clean Pt(111), ordered monolayer of the alkyne C8H6 (R-C≡CH → RCC* + ½ H2, R = phenyl) by BEEF-vdW on rev-vdW-DF2 geometries (remark: this kind of calculation missed its lab check; at one density or more, includes a rearrangement of the surface) → grafting density giving the lowest per-molecule energy (of 3.75, 4.28 and 5) 3.75 molecules/nm²
bare SnO2(110) in the rutile structure, ordered monolayer of the carboxylic acid C12H22O2 (R-COOH → RCOO* + H*, R = undec-10-enyl, H* on a surface anion) by r²SCAN+rVV10 on rev-vdW-DF2 geometries (remark: this kind of calculation missed its lab check; sensitive to the slab's thickness; at one density or more, not every molecule is bonded to the surface; at one density or more, protons moved, so the layer isn't quite the equation's product) → grafting density giving the lowest per-molecule energy (of 2.33, 3.11 and 4.66) 2.33 molecules/nm²